With HSE06-D3(BJ)//r2SCAN+rVV10 with a ωB97M-V cluster correction, we obtain for the etch step (*Si)GeCl3 → *SiCl + GeCl2(g) (GeCl2 leaving; once the site has reacted with 2 Cl2) on Si0.5Ge0.5(100)-(2×1), with one Cl on each dimer atom (initial bond lengths at one Ge site: Ge–Cl 2.17, 2.17, 2.17 Å, Ge–Si 2.52 Å, cell area 1.22 nm²) (remark: r2SCAN+rVV10 missed its lab check on barriers; includes the strain of a crowded layer; one random arrangement of the alloy) an activation energy barrier, intermediate as reference of 0.15 eV, an energy barrier of the back reaction from the adsorbed products of 1.15 eV and an overall activation energy with desorption included, taken as the largest climb from any state to a later one of 0.45 eV. With optB88-vdW//r2SCAN+rVV10, we obtain for the reaction [C4H9O3P]H* + MoCl5 → [C4H9O3P]MoCl4* + HCl at a full inhibitor layer of butylphosphonic acid (bound by BuPO3H2 → PC4H10O3* + ½ H2; 5.9 per nm²) on clean Mo(110) surface (cell footprint 1.54 nm²) (remark: not checked against measurements; from a constrained structure, not a true saddle; the adsorbed precursor is ionized, so this holds only at about one per cell) an activation barrier from the adsorbed state of 5.03 eV. With HSE06-D3(BJ)//r2SCAN+rVV10, we obtain for the reaction SiH4(g) → SiH3* + H* (dissociative adsorption) at the two atoms of one dimer (bare Si and bare Si) on clean Si(001)-(2×1) surface with a nearby P atom in the nearest equivalent top site without a bond to the reaction site (cell cross-section 2.36 nm² parallel to the surface) (remark: r2SCAN+rVV10 missed its lab check on barriers) an activation energy from the adsorbed state of 0.23 eV, a transition state energy with respect to the isolated reactants of -0.22 eV, a reverse reaction barrier of 2.17 eV and a maximum uphill energy along the reaction pathway, from any state to any later one of 0.23 eV. Calculations on the etch step (*O)2Si(OH)2 + HCOOH(g) → (*O)Si(OCHO)(OH)2 + *OH (HCOOH breaking the Si-O back bond; once the site has reacted with 1 H2O) on α-cristobalite SiO2(101) surface with 4.9 single silanols/nm² (computational cell spanning 1.63 nm² in the surface plane) with r2SCAN+rVV10 (remark: this method missed its lab check on barriers) yield an activation energy from the adsorbed state of 1.38 eV, a barrier height relative to the separated reactants of 0.49 eV and an activation energy of the reverse reaction of 0.51 eV.